DFT results

According to r²SCAN, Ag₂NiSn in Pm, #6 (+1.5% biaxial strain in the (001) plane) has a mean density of states in a window of roughly ±0.2 eV centred on E_F of 0.397 states/eV per atom, a strain energy of 2.595 meV per atom and an average in-plane stress (σ_xx + σ_yy)/2 (tensile > 0) of 1.587 GPa.
At the MS2 level, SbSe₄Ta in P-6m2, #187 shows a mean density of states in a window of roughly ±0.2 eV centred on E_F of 0.620 states/eV per atom.
At the GGA-PBEsol level, NiAs-type MoN in P6₃/mmc, #194 (+1% biaxial strain in the (0001) plane) shows a mean density of states in a window of roughly ±0.2 eV centred on E_F of 0.466 states/eV per atom, a mean carrier speed at the Fermi energy of 6.933 10⁵ m/s, a strain energy of 4.017 meV per atom and an average in-plane stress (σ_xx + σ_yy)/2 (tensile > 0) of 6.583 GPa.
According to MS2, an ultrathin sheet of BiSe₄Ta (-0.5% uniaxial strain in its plane, at right angles to a shortest lattice vector) has a mean density of states in a window of roughly ±0.2 eV centred on E_F of 0.294 states/eV per atom.
At the GGA-PBEsol level, LaO₆Ti₂Y in P4/mmm, #123 (at 6 GPa) shows a mean density of states in a window of roughly ±0.2 eV centred on E_F of 0.377 states/eV per atom.
At the WC level, Al₆NbTi in C2/m, #12 shows a mean density of states in a window of roughly ±0.2 eV centred on E_F of 0.320 states/eV per atom.
At the WC level, Al₆CuIr in P-6m2, #187 (at 7.5 GPa) shows a mean density of states in a window of roughly ±0.2 eV centred on E_F of 0.314 states/eV per atom.
According to LDA, HfNbC2 in R-3m has a mean density of states in a window of roughly ±0.2 eV centred on E_F of 0.281 states/eV per atom.
According to LDA, TlGaBi2 in P4/mmm (+2% biaxial strain in the (001) plane) (remark: doubtful) has a mean density of states in a window of roughly ±0.2 eV centred on E_F of 0.418 states/eV per atom and a mean carrier speed at the Fermi energy of 6.366 10⁵ m/s.
At the PW91 level, rock-salt TiN in Fm-3m shows a mean density of states in a window of roughly ±0.2 eV centred on E_F of 0.406 states/eV per atom and a mean carrier speed at the Fermi energy of 7.282 10⁵ m/s.
According to GGA-PBEsol, L12 Ni₃Si (on the lattice of Ni3Ge) (remark: doubtful) has a mean density of states in a window of roughly ±0.2 eV centred on E_F of 0.487 states/eV per atom.
According to r2SCAN+rVV10, NbS₃TeW in P3m1, #156 (+3% biaxial strain in the (0001) plane, other dimensions held) has a mean density of states in a window of roughly ±0.2 eV centred on E_F of 0.706 states/eV per atom.
At the r²SCAN level, C2GeSi5 in Cmm2 shows a mean density of states in a window of roughly ±0.2 eV centred on E_F of 0.065 states/eV per atom.
According to GGA-PBE, L10 PtZn in P4/mmm (-3.6% biaxial strain in the (001) plane, other dimensions held) has a mean density of states in a window of roughly ±0.2 eV centred on E_F of 0.223 states/eV per atom, a mean carrier speed at the Fermi energy of 11.70 10⁵ m/s, a strain energy of 51.42 meV per atom and an average in-plane stress (σ_xx + σ_yy)/2 (tensile > 0) of -17.20 GPa.
According to WC, Ag₂Al₂Cu in I4/mmm, #139 has a mean density of states in a window of roughly ±0.2 eV centred on E_F of 0.198 states/eV per atom.
At the WC level, Co₃NZn in Pm-3m, #221 shows a mean density of states in a window of roughly ±0.2 eV centred on E_F of 1.002 states/eV per atom, a spin polarisation near the Fermi level of -42.61 % and a maximum local spin moment of 0.962 Bohr magnetons.
According to GGA-PBEsol, N₃Nb₂Si in P-3m1, #164 (remark: doubtful: the k-mesh, or the interpolation on it, may be too coarse) has a mean density of states in a window of roughly ±0.2 eV centred on E_F of 0.416 states/eV per atom.
According to GGA-PBE, PrLaAl2Si2 in Imm2 has a mean density of states in a window of roughly ±0.2 eV centred on E_F of 1.205 states/eV per atom, a spin polarisation near the Fermi level of 75.72 % and a maximum local spin moment of 2.033 Bohr magnetons.
At the GGA-PBEsol level, W2IrAg in Pmm2 (at 3 GPa) shows a mean density of states in a window of roughly ±0.2 eV centred on E_F of 0.666 states/eV per atom and a mean carrier speed at the Fermi energy of 3.871 10⁵ m/s.
At the vdW-DF-cx level, GeNi₂Si in P2₁, #4 shows a mean density of states in a window of roughly ±0.2 eV centred on E_F of 0.357 states/eV per atom.
At the WC level, IrRuSi₄ in R-3m, #166 shows a mean density of states in a window of roughly ±0.2 eV centred on E_F of 0.552 states/eV per atom.
At the GGA-PBEsol level, Ge2Si in I4/mmm shows a mean density of states in a window of roughly ±0.2 eV centred on E_F of 0.428 states/eV per atom, a mean carrier speed at the Fermi energy of 12.04 10⁵ m/s and a relative total energy (P3m1 phase taken as zero) of 316.8 meV per atom.
According to GGA-PBE, CrMoNi6 in Pmm2 has a mean density of states in a window of roughly ±0.2 eV centred on E_F of 1.069 states/eV per atom, a spin polarisation near the Fermi level of 24.68 % and a maximum local spin moment of 1.777 Bohr magnetons.
At the GGA-PBEsol level, beta-Sn shows a mean density of states in a window of roughly ±0.2 eV centred on E_F of 0.468 states/eV per atom and a mean carrier speed at the Fermi energy of 12.92 10⁵ m/s.
According to LDA, Cu₂O₄SnZn in P-3m1, #164 (-1.5% biaxial strain in the (0001) plane, other dimensions held) has a mean density of states in a window of roughly ±0.2 eV centred on E_F of 0.544 states/eV per atom.
According to revTPSS, TaTi₃W₄ in Cmmm, #65 has a mean density of states in a window of roughly ±0.2 eV centred on E_F of 1.127 states/eV per atom.
According to GGA-PBEsol, Co₃Fe₅ in C2/m, #12 has a mean density of states in a window of roughly ±0.2 eV centred on E_F of 0.744 states/eV per atom, a spin polarisation near the Fermi level of -42.72 % and a maximum local spin moment of 2.529 Bohr magnetons.
At the GGA-PBE level, CHf₂N₃Ti₂ in Pmm2, #25 (-1.5% biaxial strain in the (010) plane) shows a mean density of states in a window of roughly ±0.2 eV centred on E_F of 0.366 states/eV per atom, a strain energy of 9.576 meV per atom and an average in-plane stress (σ_xx + σ_yy)/2 (tensile > 0) of -9.629 GPa.
At the SCAN level, FeNi in R-3m, #166 shows a mean density of states in a window of roughly ±0.2 eV centred on E_F of 0.847 states/eV per atom, a mean carrier speed at the Fermi energy of 3.844 10⁵ m/s, a spin polarisation near the Fermi level of -68.34 % and a maximum local spin moment of 2.800 Bohr magnetons. In the lab, Fe0.5Ni0.5 (alloy, Fm-3m) shows an ordered moment of 2.6 μB (for Fe, neutron diffraction and magnetometry).
At the vdW-DF-C09 level, CNbW in P3m1, #156 (+1% uniaxial strain along [11-20]) shows a mean density of states in a window of roughly ±0.2 eV centred on E_F of 0.363 states/eV per atom, a mean carrier speed at the Fermi energy of 6.267 10⁵ m/s, a strain energy of 1.736 meV per atom and a tension-positive uniaxial stress of 4.217 GPa.
According to r²SCAN, As₂Ni₂Sr in I4/mmm, #139 (+3% biaxial strain in the (001) plane) has a mean density of states in a window of roughly ±0.2 eV centred on E_F of 0.521 states/eV per atom, a strain energy of 10.68 meV per atom and an average in-plane stress (σ_xx + σ_yy)/2 (tensile > 0) of 3.241 GPa.
At the GGA-PBE level, RuCuAl2 in P4/mmm (-3% biaxial strain in the (100) plane) shows a mean density of states in a window of roughly ±0.2 eV centred on E_F of 0.298 states/eV per atom, a mean carrier speed at the Fermi energy of 6.621 10⁵ m/s, a strain energy of 18.51 meV per atom and an average in-plane stress (σ_xx + σ_yy)/2 (tensile > 0) of -7.699 GPa.